Computed values

Q: What does r²SCAN give for interstitial Ca at the 90° Shockley partial in cubic Si (elemental silicon) (space group Fd-3m) (Burgers vector 1/6⟨112⟩, line along ⟨110⟩, glide plane (111), core structure: glide set, with the double-period reconstruction, one defect per 15.4 Å of line) (remark: not checked against measurements)?
A: The (+2/+1) transition level above the bulk valence band maximum for the defect at the dislocation core is 0.52 eV and the bulk defect level (+2/+1) above Ev is 0.57 eV.

Q: What does r²SCAN give for Be on Si's site at the C core of the Lomer edge dislocation in cubic SiC (carborundum) (space group F-43m) (Burgers vector 1/2⟨110⟩, line along ⟨110⟩, glide plane (001), core structure: 5/7 ring, one defect per 12.3 Å of line) (remark: not checked against measurements; the crystal between the cell's cores is strongly sheared)?
A: The (0/-2) transition level above the bulk valence band maximum for the defect at the dislocation core is 0.94 eV, the bulk defect level (0/-1) above Ev is 0.18 eV and the bulk defect level (-1/-2) above Ev is 0.92 eV.

Q: What does r²SCAN give for Fe on Ga's site at the As core of the perfect 60° dislocation in GaAs (space group F-43m) (Burgers vector 1/2⟨110⟩, line along ⟨110⟩, glide plane (111), core structure: glide set, with a 5/7 ring and a single period, one defect per 16.0 Å of line) (remark: not checked against measurements)?
A: The bulk defect level (0/-1) above Ev is 0.48 eV.